Calculated properties

the Hf-O bond cleavage of cluster Hf(OH)₃-OHf(OH)₃ (modelling HfO₂) by aqueous oxalic acid (1 M etchant, 3 more waters treated explicitly, bond from the metal to the incoming group forms first) was studied in ωB97M-V/SMD//B3LYP-D4 (remark: this method missed its lab check; includes the metal's uptake of water; the metal may hold too few waters; forms with a further bridge, which can be much lower, were left out), where its electronic energy of the second transition state relative to the separated reactants (Hf-O forms) equals -207.8 kJ/mol and its electronic energy of the third transition state relative to the separated reactants (Hf-O breaks) equals -216.2 kJ/mol.

oxidation of the Si-C bond of Si(OSiH₃)(OH)₂-CH₃ (model cluster, low-k organosilicate) by aqueous PAA (explicit solvation by 3 extra waters, 1 molar etchant, oxidation in more than one elementary step) was studied in ωB97M-V/SMD//B3LYP-D4 (remark: this method missed its lab check; probably too high, as this functional overestimates saddles with a long O-O bond), where its electronic energy of the second transition state relative to the separated reactants (C-O forms, Si-C breaks, O-O breaks and 3 H transfers) equals 97.5 kJ/mol.